H-terminated Si(100)-(2×1), one H per dimer atom, etch step (*Ge)(*Si)(*SiH)SiF + HF(g) + H2O(g) → (*Ge)(*Si)SiF2 + *SiH2 + H2O(g) (HF breaking the Si-Si dimer bond, with H2O as the proton's relay; Ge in place of one of the site's Si neighbours), lateral cell area of 1.18 nm² / transition-state theory on ωB97M-V//r²SCAN+rVV10 (remark: r2SCAN+rVV10 missed its lab check on barriers) / log10(k/s⁻¹) from the adsorbed state at 25 °C -6.6 / log10(k/s⁻¹) from the adsorbed state at 250 °C 1.0 / log10(k/s⁻¹) from the adsorbed state at 600 °C 4.9
clean Si(001)-(2×1) apart from the reaction site, reaction CH3* + H* → CH4(g) (recombinative desorption) at neighbouring atoms of two dimers in one row (Ge-CH3 and Ge-H), 2.36 nm² slab cell / transition-state theory on RPBE//r²SCAN+rVV10 (remark: r2SCAN+rVV10 missed its lab check on barriers; the reference surface relaxed to a lower form) / log10(k/s⁻¹) at 400 °C -1.5 / log10(k/s⁻¹) at 600 °C 1.8 / log10(k/s⁻¹) at 800 °C 3.9 / log10(k/s⁻¹) at 1000 °C 5.3
hydroxylated (101) surface of α-cristobalite SiO2, 4.9 OH nm⁻², all single silanols, reaction O-H* + Y(MeCp)3 → O-Y(MeCp)2* + MeCpH (first ligand exchange), 1.63 nm² slab cell / transition-state theory on r²SCAN+rVV10 (remark: this method missed its lab check on barriers) / log10(k/s⁻¹) from the adsorbed state at 100 °C 6.8 / log10(k/s⁻¹) from the adsorbed state at 200 °C 8.0 / log10(k/s⁻¹) from the adsorbed state at 300 °C 8.8 / log10(k/s⁻¹) from the adsorbed state at 400 °C 9.4